Computed values

| crystal | space group | method | theoretical energy band gap [eV] |
|---|---|---|---|
| Ca3InN3 | Cmcm | DFT (PBEsol) | 0.16 |